Ca2SnS4 (space group Pnma) | r2SCAN+rVV10 | density: 2.94 g/cm³ | energy above competing phases: 22 meV/atom | cohesive energy: 4.49 eV/atom [experiment: density 2.9256 g/cm³ (orthorhombic, calculated from X-ray cell)]
GaAsSe (space group Pnma, no. 62) | r2SCAN+rVV10 | density: 5.02 g/cm³ | energy above competing phases: 35 meV/atom | cohesive energy: 3.38 eV/atom